orthorhombic CaTiO3 in Pnma by a calculation of effective masses (r2SCAN on HSE06's structure, without spin-orbit coupling) → distance from the holes' edge to the other spin's 0.00 eV
Y2Se3 (yttrium(III) selenide) in #70 by a calculation of effective masses (r2SCAN on HSE06's structure, without spin-orbit coupling) → distance from the holes' edge to the other spin's 0.00 eV
Sr3Zr2O7 in I4/mmm by a calculation of effective masses (r2SCAN on HSE06's structure, without spin-orbit coupling) → distance from the holes' edge to the other spin's 0.00 eV
O4SnTi in #65 by a calculation of effective masses (r2SCAN on HSE06's structure, without spin-orbit coupling) → distance from the holes' edge to the other spin's 0.00 eV
ordered CdSn0.5Si0.5P2 in #82 by a calculation of effective masses (r2SCAN on HSE06's structure, without spin-orbit coupling) → distance from the holes' edge to the other spin's 0.00 eV
Ag2P2Si in #122 by a calculation of effective masses (r2SCAN on HSE06's structure, without spin-orbit coupling) → distance from the holes' edge to the other spin's 0.00 eV
Al4CdSSb4 in #160 by a calculation of effective masses (r2SCAN on HSE06's structure, without spin-orbit coupling) → distance from the holes' edge to the other spin's 0.00 eV
BiAlSe3 in Ama2 by a calculation of effective masses (r2SCAN on HSE06+D3's structure, without spin-orbit coupling) → distance from the holes' edge to the other spin's 0.00 eV